First-principles data

HSE06@PBE run on GeSiO4 in P21 finished: calculated max. energy gap near E_F = 5.913 eV, calculated energy gap between occupied and unoccupied states = 5.913 eV
HSE06 run on Li₄Zn₄As₃P in P4̄3m, cubic finished: calculated max. energy gap near E_F = 1.604 eV, calculated energy gap between occupied and unoccupied states = 1.604 eV